| Formula | Case | Theory | Remark | Result |
|---|---|---|---|---|
| InGaZnO4 (amorphous, low density, 5.24 g/cm³) | O atom (of a hydroxyl; neighbours Ga at 1.88 Å (which has 4 O), Zn at 2.17 Å (4 O); H at 0.972 Å; 0.97 Å from the defect) at interstitial H (charge +1; as a hydroxyl; nearest metals Ga at 2.4 Å, Zn at 2.7 Å, Zn at 2.9 Å, Zn at 2.9 Å and Ga at 3.1 Å) | HSE06 ΔSCF on r2SCAN geometries | a learned potential made the glass; without the cell's charged background, about 0.2 eV higher per unit of positive charge | core-level O 1s binding-energy shift (relative to its element's mean in the defect-free film) 1.80 eV |
| methylated amorphous SiO2 (a model of SiOCH), with 2.8 Si-CH3 and 1.4 OH per nm² | reaction O-H* + Ru(cymene)(chd) → O-Ru(chd)(cymene·H)* (Ru(cymene)(chd) = (1,3-cyclohexadiene)(p-cymene)ruthenium) at a full inhibitor layer of (dimethylamino)trimethylsilane (bound by SiMe3(NMe2) + H* → SiC3H9* + C2H7N; 0.7 per nm²), 1.45 nm² cell | r2SCAN+rVV10 | not checked against measurements; an unconfirmed saddle; one patch of a glass that a learned potential made; the slab may have a lower form | transition-state energy (relative to the separated reactants) 1.39 eV; activation barrier (from the adsorbed state) 2.20 eV; shift of the transition-state energy by the inhibitor (inhibited less uninhibited surface, each at its best site) 0.67 eV |